DFT results

Within WC, ordered Hf$_{0.5}$Zr$_{0.5}$O$_2$ (space group Cmmm, No. 65) (remark: doubtful: it includes the strain energy of another functional's geometry) is found to have a total-energy difference E − E_Pmmn of 33.78 meV/atom.
CoSi (space group Fm-3m, No. 225) was studied in RPBE (remark: doubtful: it includes the strain energy of another functional's geometry), where its total-energy difference E − E_Pmmn equals 514.5 meV/atom.
O$_5$Ta$_2$ (space group I4/mmm, No. 139) was studied in MACE-MPA-0 (machine-learned potential) (remark: doubtful), where its total-energy difference E − E_Pmmn equals 124.2 meV/atom.